At the PET-OMAD-S (machine-learned potential) level, tetragonal Sn₂WNb₅ [P-4m2] shows an atomic volume of 17.9 Å³ per atom.
According to DFT (r2SCAN), tetragonal Ti₃GeO₈ [P-4m2] has an atomic volume of 11.2 Å³ per atom.
At the DFT (LDA) level, tetragonal SnInMg₂Sr [I4mm] shows an atomic volume of 26.2 Å³ per atom.
According to DFT (PBEsol), monoclinic Tl₂Fr₂I₃Br [Pm] (+1% [001] uniaxial strain) has an atomic volume of 47.2 Å³ per atom.